Computed values

Compound	Case	Functional	Remark	Adsorption energy for molecular (undissociated) adsorption, negative if favourable [eV]
clean TiN(100) surface	bis(ethylbenzene)molybdenum adsorbed on a full inhibitor layer of pyridine (bound by pyridine → C5H4N* + ½ H2; 4.5 per nm²), less one molecule per cell,, 1.78 nm² surface unit cell	r2SCAN+rVV10	not checked against measurements; a structure isn't fully relaxed	-0.67